r2SCAN meta-GGA predicts that P at the fcc Cu Σ19(331)[11̄0] symmetric tilt grain boundary (solute replacing Cu at the GB plane, 1.11 nm² of boundary per solute atom) (remark: this method missed its lab check) has an E_seg vs. substitutional solute in bulk Cu (E_seg < 0: segregation favored) of -0.36 eV.